DFT results

According to TASK, N on O's site near the interface of amorphous SiO2 on amorphous InGaZnO4 (0.3 Å into the amorphous SiO2 from interface 1, at a site bonded to 1 In + 1 Si + 1 Zn) (remark: one site in one model; shallow levels aren't counted; includes a wider rearrangement of the stack; a more oxidized form may be more stable; its depth differs with its charge) has a stable charge with the Fermi level at the VBM of amorphous InGaZnO4 of 5 e and a stable charge with the Fermi level at the CBM of amorphous InGaZnO4 of -1 e. At the TASK level, N interstitial near the amorphous Al2O3/amorphous InGaZnO4 interface (1.1 Å into the amorphous InGaZnO4 from interface 1, bonded to 1 Ga + 2 O at charge +3, bonded to 1 Al + 1 Ga + 1 O + 1 Zn at charge -1) (remark: one site in one model; shallow levels aren't counted; a more oxidized form may be more stable) shows a stable charge with the Fermi level at the VBM of amorphous InGaZnO4 of 3 e and a stable charge with the Fermi level at the CBM of amorphous InGaZnO4 of -1 e. At the TASK level, defect complex V_O + 2 H near the heterointerface of an amorphous HfO2 film on amorphous InGaZnO4 (a-InGaZnO4 side of interface 2, d = 2.0 Å) (remark: one site in one model; shallow levels aren't counted; the passivant doesn't stay bonded at the defect) shows a stable charge with the Fermi level at the VBM of amorphous InGaZnO4 of 4 e and a stable charge with the Fermi level at the CBM of amorphous InGaZnO4 of 2 e.